Computed values

Formula	Case	Functional	Remark	ICOHP_avg,before of retained Ga–As back bonds for surface Ga that ends up bonded to 1 added Cl [eV]	Average Ga-As back-bond ICOHP after surface modification (unbroken bonds, surface Ga with 1 added Cl) [eV]
initially clean GaAs(110) with 0.7 adsorbed HCl molecules per nm²	in-plane supercell area: 1.35 nm2	r2SCAN+rVV10	from a provisional projection	-5.45	-4.81